Computed values

PBEsol on HSE06 geometries gives substitutional Os on the Al site (Os_Al) in w-aluminum nitride (charge 0, spin 1/2, about Cs symmetry, nucleus: Al with 4 N at 1.88 to 1.91 Å, 3.25 Å from the atom with the most spin) (remark: the isotropic part lacks core polarization) an isotropic component of the aluminum-27 hyperfine interaction of 12.8 MHz and a ²⁷Al dipolar hyperfine coupling b (A_∥ = a_iso + 2b) of 0.76 MHz. r2SCAN on r2SCAN+rVV10 geometries predicts that a surface F atom (bonded to Hf; 0.5 Å below the adsorbate-free surface's top heavy atom) beside intact adsorbed dicobalt hexacarbonyl tert-butylacetylene on fluorinated monoclinic HfO₂(1̄11) surface (18.3 F/nm²) (areal coverage of 0.76 per square nanometer) (remark: the surface is metastable, as it has a lower form; a bond of the surface opens; less sure, as electrons probably drifted into a level that the hole pulls down) has a F Bader charge (core-hole state, incl. hole charge) of 0.04 e.